[HSE06-D3(BJ)//r²SCAN+rVV10] a-TiO2 (4.1 OH/nm²), reaction O-H* + HfCl4 → O-HfCl3* + HCl at a full inhibitor layer of butanethiol (bound by BuSH + OH* → C4H9S* + H2O; 2.7 per nm²), 1.46 nm² periodic slab model (remark: not checked against measurements; an unconfirmed saddle; one patch of a glass that a learned potential made): ΔETS (vs. separated reactants) = -1.22 eV, Ea from the adsorbed state = 1.04 eV, ΔETS, inhibited minus uninhibited surface, each at its best site = 0.45 eV
[PBE0-D3(BJ) on r²SCAN+rVV10 geometries] B- and P-doped silica glass with B:P:Si = 3:2:14 (simulated as Si28B6P4O75), reaction P-O + H2O → P-OH + H-O of one molecule with one P-O bond, at a representative 1.56 Å P–O bond, attacked P coordinated by 4 O, leaving O by 1 P and 1 Si, P–O–Si angle 147° (remark: barely checked against measurements; the glass is a bond-switching model; other bonds change too; probably about 0.2 eV too low, to judge by coupled cluster on molecules; the highest of 2 saddles; the H passes by way of another atom; a higher saddle may lie on the way): ETS (vs. free gas + empty glass) = 1.24 eV
[DFT (r2SCAN)] diamond cubic Si, O_i-N_i complex, charge +1, Cs symmetry, local vibrational mode: the 3rd highest of 6: harmonic vibrational frequency = 717 cm⁻¹, vibrational wavenumber in the harmonic approximation using a cell with 64 sites and a single k point = 722 cm⁻¹, harmonic LVM frequency (defect nitrogen as ¹⁵N instead of ¹⁴N) = 715 cm⁻¹, harmonic frequency ω with the defect oxygen atom labeled as ¹⁸O instead of ¹⁶O = 684 cm⁻¹, harmonic vibrational frequency with silicon-30 substituted for silicon-28 at a site 1.74 Å from the defect's nitrogen atom = 714 cm⁻¹
[r²SCAN+rVV10] phosphosilicate glass (PSG) with P:Si = 1:8 (Si32P4O74 model), reaction P-O + HCl → P-Cl + H-O of one molecule with one P-O bond, at one 1.57 Å bond picked as typical, with the attacked P bonded to 4 O, and the leaving O to 1 P and 1 Si at an angle of 134° to the bond, before the molecule comes (remark: the glass is a bond-switching model): attacked-P Bader charge = 3.77 e, Bader charge q(O) of the leaving atom = -1.59 e
[r²SCAN+rVV10] Co(0001) with a terrace Cl coverage of 1.2 nm⁻², etch step *CoCl + *Cl → CoCl2(g) (the Co is an adatom, and takes Cl from the terrace), in-plane supercell area: 0.84 nm2: atomic charge of the reacting Cl atom at the transition state from Bader analysis = -0.59 e
[r²SCAN+rVV10] wurtzite-structure AlN containing 16.7 at.% magnesium and 16.7 at.% hafnium relative to total cations, (0001) thin film under -3% biaxial strain, one quasirandom Al32Mg8Hf8N48 supercell: ρ = 4.949 g cm⁻³, effective frequency of polar phonons polarized perpendicular to c = 634 cm⁻¹, ω_eff,∥ of the polar phonons (∥ c) = 557 cm⁻¹
[DFT (r2SCAN)] Ni (Si site) at the Si-term. NiSi2(111)/Si-term. 3C-SiC(111) coincidence interface, antisite replacing Si, d = 2.5 Å from the interface plane, antisite density 1/1.13 nm⁻², coincidence cell 9:13, twist 13.9°, ε(SiC) = 2.9%, 2.9% (remark: not checked against measurements; an idealized interface, with no sites tried inside the SiC): segregation energy from substitutional solution in the NiSi2 bulk (negative when the solute is bound) = 0.52 eV
[ωB97M-V//PBE0-D3(BJ)] the gas-phase reaction [Lu(NMe2)3]2 → 2 Lu(NMe2)3 (remark: not checked against measurements): ΔH_diss(298 K) = 279.6 kJ/mol, ΔG_rxn at 298 K and 1 bar = 221 kJ/mol, ΔG_rxn at 500 K and 1 bar = 179 kJ/mol, ΔG_rxn at 700 K and 1 bar = 138 kJ/mol